Computed values

- Ca2Ni2Ga3 (C2/m, monoclinic): r2SCAN g(EF) 0.37 per eV per atom
- BaMg2In4Ga (R-3m, rhombohedral): r2SCAN g(EF) 0.44 per eV per atom